Simulation summary

Co4Rh (P-6m2, No. 187) was studied in HSE06 (remark: doubtful: the cell isn't fully relaxed), where its DOS within ~0.4 eV of E_F equals 0.357 states/eV per atom, its near-E_F spin polarization equals -28.42 % and its largest single-site spin moment (m_max) equals 2.312 μ_B.
MnS6TiZr2 (R3, No. 146) was studied in r2SCAN (remark: doubtful), where its DOS within ~0.4 eV of E_F equals 0.373 states/eV per atom, its near-E_F spin polarization equals -41.41 % and its largest single-site spin moment (m_max) equals 4.080 μ_B.
Vanadium replacing molybdenum in FeGaMo (P-62m, No. 189) (site fraction 1/9) was studied in SCAN+rVV10 (remark: doubtful: the average over energy may be far from the value at the Fermi level itself, and can even change the other way), where its DOS within ~0.4 eV of E_F equals 0.491 states/eV per atom.
Within PBEsol, Au3La2RhZn4 (P-4m2, No. 115) is found to have a DOS within ~0.4 eV of E_F of 0.596 states/eV per atom.
Within HSE03, V_N^0 (site 1 of 3) in HfN6Ta5 (P-3m1, No. 164) (48 atoms per supercell) is found to have a DOS within ~0.4 eV of E_F of 0.271 states/eV per atom.
Zn_Ta in D022 tantalum trialuminide (site fraction 1/9) was studied in PBEsol, where its DOS within ~0.4 eV of E_F equals 0.242 states/eV per atom.
Ta_Ti in As3SiTi2 (P-4m2, No. 115) (site fraction 1/8) was studied in rev-vdW-DF2, where its DOS within ~0.4 eV of E_F equals 0.336 states/eV per atom.
Within LDA, C6NbTa4V (P3m1, No. 156) is found to have a DOS within ~0.4 eV of E_F of 0.368 states/eV per atom.
Within r2SCAN, ScHfCu (I4mm) is found to have a DOS within ~0.4 eV of E_F of 1.135 states/eV per atom.
PtRh2S4 (I41/amd) was studied in OFR2, where its DOS within ~0.4 eV of E_F equals 0.547 states/eV per atom.
MgScPt4Si2 (Amm2) was studied in LDA, where its DOS within ~0.4 eV of E_F equals 0.306 states/eV per atom.
Within PBEsol, Sb substituting for Nb in C15 NbCr2 (Fd-3m) (1 in 8) is found to have a DOS within ~0.4 eV of E_F of 1.017 states/eV per atom.